MnSbTe2I (space group P3m1) (element: Mn) was studied in r2SCAN+U+V, where its mean U by linear response in r2SCAN equals 4.47 eV and its mean V to the ligands by linear response in r2SCAN equals 0.26 eV.